[RPBE] HfSTe, sheet: work function = 4.5 eV
[HSE06] InGaTeSe, sheet (remark: doubtful: it includes the strain energy of another functional's geometry): energy of mixing from InGaSe2 and InGaTe2 as such sheets = 10.21 meV/atom
[SevenNet-l3i5 (machine-learned potential)] anatase titania, (110) surface, 4.0 Å film: surface energy = 1.4 J/m2; vs experimental value: TiO2 (anatase, I41/amd): mean surface energy = 0.74 J/m² (anhydrous surface)
[PBE] Ru₃Cu in P6̄m2, (112̄0) surface, 4.1 Å film: mean distance to the nearest neighbour = 2.478 Å, distance between the film's outermost nuclei = 2.495 Å, shortest distance between two atoms = 2.426 Å
[PBEsol] IrNiAs in P4/nmm, neutral As-on-Ir antisite, 24-atom cell: density of states within about 0.4 eV of the Fermi level = 0.385 states/eV per atom
[PBEsol] stannous oxide, neutral point defect V_Sn in a sheet, 36-atom cell: work function = 5.2 eV
[HSE06@PBE] CaLiAs in P6̄2m, (101̄0) surface, 6.2 Å film: electron affinity = 2.4 eV
[r2SCAN] ZrSn₃AsTe₇ in Cm, far pair: density of states within about 0.4 eV of the Fermi level = 0.512 states/eV per atom
[PBE] CdSiN₂ in R3m, (112̄0) surface, 7.9 Å film: ionization energy = 5.1 eV
[r2SCAN] In₅P₂AsSb₂ in Cm, (010) surface, 8.7 Å film: electron affinity = 3.8 eV
[r2SCAN] In₄AlGaAs₆ in Cm, neutral point defect V_As (site 3 of 4), 36-atom cell: mean outward shift of the defect site's first shell of neighbours = -0.214 Å, largest shift of a host atom = 0.671 Å
[PET-OMat-S (machine-learned potential)] In₅GaAs₆ in Cm: lowest optical phonon at the zone centre (negative if imaginary) = 41.70 cm⁻¹
[PET-OMAD-S (machine-learned potential)] MoN in P63/mmc, (10-10) surface, 4.9 Å film: surface energy = 1.7 J/m2
[PBE] FePtNi in Cm, neutral point defect Cᵢ, 36-atom cell: largest shift of a host atom = 0.153 Å
[PBE] omega-titanium, (101̄0) surface, 18.5 Å film: density of states within about 0.2 eV of the Fermi level = 1.147 states/eV per atom
[r2SCAN] molybdenum digermanide, (001) film, about 12 Å thick, with As for the outermost Ge: density of states within about 0.2 eV of the Fermi level = 0.755 states/eV per atom
[PBE+D3(BJ)] WMoSe4 in C2/m, sheet, 1 layer: mean distance to the nearest neighbour = 2.534 Å, height between the outermost atoms = 3.364 Å, lattice constant a = 3.285 Å, lattice constant b = 5.692 Å
[PBEsol] RuPb₂ in P4₂/mnm, (100) surface, 10.1 Å film: surface energy = 1.0 J/m2
[PBE] Al₃GaSe₄, sheet: mean electron effective mass = 0.49 m_e
[PBE0@PBE] lithium gallium sulfide in P3m1, (112̄0) surface, 7.6 Å film: ionization energy = 7.2 eV
[PBEsol+D3] In₂AlP₂As in P3m1, (112̄0) surface, 4.2 Å film: electron affinity = 3.6 eV
[vdW-DF2] Sc₂PbSnO₆ in R3, point defect Ti_Sc (site 1 of 2), 1 in 6: net spin moment of the cell = 1 μB, largest spin moment on one atom = 0.341 μB
[PBE] antifluorite disodium selenide in Fm3̄m, (110) surface, 14.5 Å film: electron affinity = 2.7 eV
[PBEsol] Ta5As4 in I4/m: density of states within about 0.2 eV of the Fermi level = 0.347 states/eV per atom